Q: What does HISS give for a Ca_Y center in C-type yttrium(III) oxide (Y site in a shell of 6 O, mean radius 2.28 Å, charge states 0 and -1 with net moments of 1 μB and 0 μB respectively) (remark: the same atoms are lower as another defect; such values missed their lab check)?
A: The effective vibrational quantum ħΩ at charge 0 along the generalized coordinate Q between charge states 0 and -1 is 32 meV, the relaxation energy in charge state -1, from the equilibrium geometry of charge state 0 is 1.46 eV, the Huang–Rhys factor in charge state -1, starting from the geometry of charge state 0 is 37, the effective vibrational quantum ħΩ at charge -1 along the generalized coordinate Q between charge states 0 and -1 is 36 meV and the 0 K emission peak width (FWHM) for capture of a CBM electron by the 0 charge state is 0.58 eV.

Task: estimate the PBEsol result for the B20 CoSi(001) / 4 atomic planes of bcc Ta(110) / B20 CoSi(001) junction (stack listed bottom to top, 5:12:5 surface unit cells, maximum strain 3.2%, twist between close-packed rows of successive crystals 8° then 8°) (remark: the same calculation in r2SCAN missed its lab check; an idealized interface).
Answer: work of adhesion (between the lower CoSi and the Ta) 4.17 J/m²

Q: What does r2SCAN give for an O atom (neighbours Ga at 1.86 Å (which has 4 O), Ga at 1.89 Å (3 O), Zn at 1.91 Å (3 O); 2.85 Å from the defect) at an O vacancy with one H 3.8 Å away (charge -1; as H on metal; the missing O was bonded to 2 Ga and 1 Zn; the metals nearest to the vacant site are Zn at 1.7 Å, Ga at 1.8 Å, Zn at 2.1 Å, Zn at 2.4 Å and Zn at 2.8 Å) in amorphous gallium zinc oxide with an atomic Ga:Zn ratio of 1:2 (remark: such values missed their lab check; a learned potential made the glass; metals trap two of the electrons, and in HSE06 such forms are almost never as stable as charge +1)?
A: The ¹⁷O QCC (C_Q) is 4.05 MHz and the electric-field-gradient (EFG) asymmetry η is 0.72.

Q: What does r2SCAN on r2SCAN+rVV10 geometries give for a Cl atom (in C2H3Cl2HfO2; bonded to Hf; one of 2 alike) of the adsorbed product of the step O-HfCl3* + AcOH → O-HfCl2(OAc)* + HCl (earlier: HfCl4 binds at O-H and loses Cl as HCl) on low-cristobalite SiO2 (101) facet terminated by single silanols at 4.9/nm² (0.61 nm⁻² coverage) (remark: the product may have lower forms)?
A: The Bader charge on Cl in the ground state is -0.60 e, the Bader charge of Cl with the core hole (hole charge included) is 0.12 e, the adsorbate's uptake of Bader electrons in response to core ionisation (overstates the charge transfer) is 0.14 and the highest minus lowest initial-state Cl 2p3/2 core-level shift (CLS) among like atoms is 0.22 eV.

Q: What does ωB97M-V//ωB97X-D3(BJ) give for the gas-phase abstraction Rh(cod)Cp + F → Rh(cyclo[CH2CH2CHCHCH2CHCHCH])Cp + HF (cod: 1,5-cyclooctadiene) (remark: this method missed its lab check on activation energies)?
A: The enthalpy of activation at 298 K (doublet pathway, from separated reactants) is -135.2 kJ mol⁻¹.

Task: estimate the ωB97M-V//ωB97X-D3(BJ) result for an intermediate structure of the gas-phase ligand exchange TaI5 + Al(N(CH3)2)3 ⟶ Ta(N(CH3)2)I4 + Al(N(CH3)2)2I (total spin 0, having both the existing and the new bonds) (remark: not checked against measurements).
Answer: enthalpy relative to the separated reactants at 298 K -123.9 kJ mol⁻¹

Q: What does optB88-vdW//rev-vdW-DF2 give for dissociation of adsorbed cyclo[C(CH2CH3)(SiI)CHCHCHCH] into cyclo[C(CH2CH3)(Si)CHCHCHCH]* and I* on Co/Si-terminated CoSi2(110) (remark: not checked against measurements)?
A: The reaction energy for separately adsorbed reactants and products is -0.09 eV.

Task: estimate the r2SCAN result for an O atom (bonded to 4 In; 3.09 Å from the defect) at an O vacancy with one H 2.1 Å away (charge -1; as H on metal; the missing O was bonded to 3 In; the metals nearest to the vacant site are In at 1.6 Å, In at 1.8 Å, In at 2.1 Å, In at 3.6 Å and In at 3.8 Å) in amorphous In2O3 (remark: not checked against measurements; a learned potential made the glass; it may ionize in a larger cell; metals trap two of the electrons, and in HSE06 such forms are almost never as stable as charge +1; without the cell's charged background, about 0.2 eV higher per unit of positive charge; with the core hole its sign may differ).
Answer: initial-state O 1s core-level binding energy shift relative to the O average in the defect-free film -0.17 eV and O 1s binding energy shift in the initial-state approximation, relative to the same atom without the defect -0.13 eV

Task: estimate the r2SCAN on HSE06 geometries result for the V_O–Ga_Ti pair in rutile titania [No. 136] (charge 0, spin 1/2, about C1 symmetry, nucleus: Ti with 6 O at 1.84 to 2.06 Å, 2.82 Å from the atom with the most spin) (remark: hardly checked against measurements for such a metal; the defect's images may have set the spin's place; the orbital term is left out, and may be large; in a test radical the isotropic part was over 25% off the all-electron value).
Answer: ⁴⁷Ti anisotropic hyperfine coupling b (A∥ = a + 2b) -1.61 MHz

Task: estimate the rev-vdW-DF2//r2SCAN+rVV10 result for the reaction H2O → OH* + H* (dissociative adsorption) on bare InP(110) surface (1.47 nm² slab cell) (remark: not checked against measurements).
Answer: adsorption energy before reaction, E(adsorbed) − E(separated) -0.84 eV, reaction energy relative to the separated reactants 0.37 eV and reaction energy at the most stable site found, from separated reactants to product -0.36 eV

Task: estimate the HSE06 on r2SCAN geometries result for an O atom (bonded to 3 In and 1 Zn; to 3 In without the defect; 3.32 Å from the defect) at interstitial H (charge -1; as H on metal; nearest metals In at 1.9 Å, In at 2.0 Å, Zn at 2.7 Å, In at 2.9 Å and In at 3.5 Å) in amorphous indium zinc oxide with an atomic In:Zn ratio of 5:1 (remark: such values missed their lab check; a learned potential made the glass; usually not the lowest form at this charge; includes a lasting rearrangement of the glass).
Answer: ¹⁷O QCC (C_Q) -3.34 MHz

Task: estimate the PBEsol on r2SCAN geometries result for Ag-for-Ru substitution in amorphous Ru50Zr50 (arithmetic mean over sites) (remark: the same calculation in r2SCAN missed its lab check; a learned potential made the glass; sites were chosen for an easy hop of the host's atom).
Answer: difference in vacancy-mediated diffusion activation energy from Ru self-diffusion, taken as barrier difference less vacancy binding energy -0.27 eV

Task: estimate the DD-r2SCAN result for the C_Si–C_Si pair in β-trisilicon tetranitride (total magnetic moment 0 μB for q = 0 and 1 μB for q = -1, metastable configuration at q = 0) (remark: one charge is never the lowest (negative U); the pair isn't bound at some charges; such values missed their lab check).
Answer: relaxation energy in charge state 0, from the equilibrium geometry of charge state -1 1.03 eV, Huang–Rhys factor in charge state 0, starting from the geometry of charge state -1 11, effective vibrational quantum ħΩ at charge 0 along the generalized coordinate Q between charge states 0 and -1 89 meV, relaxation energy in charge state -1, from the equilibrium geometry of charge state 0 0.93 eV, Huang–Rhys factor in charge state -1, starting from the geometry of charge state 0 10 and effective vibrational quantum ħΩ at charge -1 along the generalized coordinate Q between charge states 0 and -1 84 meV

Task: estimate the ωB97M-V/SMD//B3LYP-D4 result for the aqueous oxidation of the Ge-Si bond of GeH3-SiH3 (a cluster model of SiGe) by H2O2 with HF (3 further explicit waters, etchant at 1 mol/L, its parts already together, multistep oxidation) (remark: this method missed its lab check; no saddle was found, so a constrained structure stands in for it).
Answer: electronic energy of TS1 (Si–O bond formation) relative to the isolated reactants 63.6 kJ mol⁻¹

Task: estimate the TASK result for an O vacancy with 2 N in place of 2 O beside it near the interface of orthorhombic HfO2(100) on amorphous SiO2 (0.7 Å into the orthorhombic HfO2 from interface 1) (remark: one site in one model; a metastable level in HSE06; involves a charge at which two N have bonded as N2 or its anion; the defect moves or rebonds away from this site; includes a wider rearrangement of the stack; the same calculation in HSE06 missed its lab check).
Answer: trap energy above the o-HfO2 valence band maximum, +5/+4 transition 0.95 eV, trap energy above the o-HfO2 valence band maximum, +3/+2 transition 2.96 eV and trap energy above the o-HfO2 valence band maximum, +2/+1 transition 4.53 eV

Q: What does r2SCAN give for the recoil ejection of O from the surface of fluorinated α-Al2O3(0001), with 15.3 bridging F per nm², then modified (O replaced by 2 F: 0.7 per nm²) (O atom 4.54 Å below the topmost atom, with 3 O-Al bonds to the surface, recoil along the outward surface normal, 1.37 nm² cell, 0 K) (remark: not checked against measurements)?
A: The ΔE for removal of neutral O to infinity (all atoms frozen) is 10.27 eV.